* reaction MnBr(CO)₃⁺(g) → Mn(CO)₃⁺(g) + Br(g): ωB97M-V//ωB97X-D3(BJ) (remark: not checked against measurements; far from the other functionals) fragmentation energy at 0 K 3.03 eV
* polar orthorhombic ZrO₂ containing Ce on 6.25% of the cation sites in a planar arrangement, adjacent cation planes normal to the b axis being filled in turn, stress: 0, cell: Zr₃₀Ce₂O₆₄, polarization reversal path: lowest found without constraints, formula units switched: 32: HSE06 on r2SCAN+rVV10 geometries calculated band gap (at the transition state) 4.11 eV
* third intermediate in the aqueous cleavage of the Si-Ge bond of SiF3-GeH3 (a cluster model of SiGe) by F⁻, 3 further explicit waters, etchant at 1 mol/L, associative path; at this point: with the bond broken and a new group on the center: ωB97M-V/SMD//B3LYP-D4 IAO partial charge of the central Si 2.08 e, charge of the departing Ge atom in the intrinsic atomic orbital basis -0.37 e, WBI(Si–O, new bond) 0.59
* HZO (No. 65), substitutional antimony on the hafnium site: hybrid DFT (HSE06) (remark: the host's gap may be too narrow; this method missed its lab check) (1+/1−) transition level above the valence band 3.46 eV, (1+/1−) transition level below the conduction band 1.85 eV
* amorphous-phase Al₂SiO₅, reaction Al-O + H2O → Al-OH + H-O of one molecule with one Al-O bond, one bond chosen as representative, 1.81 Å long, coordination 4 O at the attacked Al and 3 Al at the leaving O, angles to the bond at that O 110° and 115°: rev-vdW-DF2 on r2SCAN+rVV10 geometries (remark: the same calculation in r2SCAN+rVV10 missed its lab check on reaction energies; a learned potential made the glass; other bonds change too; the search is unsure in glasses with a metal; the attacked bond doesn't fully break) reaction energy ΔE referenced to the isolated molecule and the bare glass, negative if favorable 0.10 eV
* α-cristobalite SiO₂(101) with a single-silanol density of 4.9 nm⁻², reaction O-H* + TiI4 → O-TiI3* + HI (first ligand exchange), cell area 1.63 nm²: rev-vdW-DF2//r2SCAN+rVV10 (remark: not checked against measurements) pre-reaction adsorption energy (negative = energetically favorable) -0.62 eV, energy of the separated products relative to the separated reactants -0.26 eV, reaction energy ΔE at the best site sampled, with reactants and products at infinite separation -0.37 eV, reaction energy from isolated reactants to adsorbed products (before desorption) -0.68 eV, energy required to desorb the gaseous product 0.42 eV
* Σ61 (650)[001] symmetric tilt grain boundary in diamond-cubic Si: DFT (r2SCAN) (remark: from thin grains and few k-points, so it can be tenths of an eV off; may depend on the cell's size) E_HO − E_VBM(bulk) 0.11 eV, lowest unoccupied level relative to the bulk CBM -0.04 eV
* substitutional S on the Al site at the Σ3 (112)[11̄0] symmetric tilt grain boundary of CsCl-type RuAl, solute coverage of one atom per 0.87 nm²: DFT-PBEsol (remark: not checked against measurements) lowest segregation energy, referenced to a substitutional site in bulk RuAl (negative values favour segregation) -0.25 eV
* InGaZnO₄ with an amorphous structure, interstitial H (charge 0; as H on metal; nearest metals Zn at 1.8 Å, Zn at 2.4 Å, Ga at 2.4 Å, In at 2.5 Å and In at 2.9 Å): HSE06 on r2SCAN geometries (remark: not checked against measurements; a learned potential made the glass; this form is never the stable one in HSE06) square root of the second central moment of the full EPR spectrum due to In, Ga and H hyperfine interactions 21.0 mT, standard deviation of the full EPR spectrum due to In, Ga and H hyperfine splittings excluding the largest-contributing nucleus 10.8 mT, spin PR (fraction of the ~170-atom supercell) 0.033
* the gas-phase reaction HfI4 + SiH3OH → Hf(OSiH3)I3 + HI, second reactant: a molecular model of a lone silanol, in its smallest model; surface modeled: silica: transition-state theory with Eckart tunneling on CCSD(T)//ωB97X-D3(BJ) (remark: not checked against measurements; its basis overbinds saddles with such heavy atoms, so the barrier is probably too low) log10 of the bimolecular rate constant in cm³/(molecule·s) at 100 °C (high-pressure limit) -14.1, log10 of the bimolecular rate constant in cm³/(molecule·s) at 200 °C (high-pressure limit) -14.1, log10 of the bimolecular rate constant in cm³/(molecule·s) at 300 °C (high-pressure limit) -14.1, log10 of the bimolecular rate constant in cm³/(molecule·s) at 400 °C (high-pressure limit) -14.1
* hydroxylated rutile SnO2(110), with 4.7 terminal OH and 4.7 bridging OH per nm², band of the bend of OH bonded to two Sn (the lower in wavenumber of 2 such; 6 modes per cell), 1.3 nm² surface cell: rev-vdW-DF2 (remark: such values missed their lab check in r2SCAN+rVV10) intensity-weighted harmonic frequency ΣI_iω_i/ΣI_i 1049 cm^-1
* tantalum (No. 229), nitrogen interstitial: DFT-PBEsol (remark: not checked against measurements) formation energy relative to the most stable N site 0.00 eV